DFT results

1L-TiOCl₂ in the NbOI₂-type phase, homogeneous polarization reversal with the lattice held fixed / r2SCAN+rVV10 (remark: not checked against measurements) / energy barrier for polarization switching: 109.50 meV per 8-atom cell